DFT results

TM run on Mg3N2 (P-3m1), +3% biaxial strain in the (11-20) plane finished: hole mass (harmonic mean over directions) = 0.360 m_e, energy relative to the unstrained cell = 12.19 meV/atom, mean in-plane stress, positive in tension = 5.648 GPa
DFT (PBEsol) run on monoclinic ordered Hg0.5Zn0.5Se (#8), uniaxial ε_[11-20] = +1.5%, ε⊥ = 0 finished: energy relative to the unstrained cell = 1.349 meV/atom, uniaxial stress, positive in tension = 1.223 GPa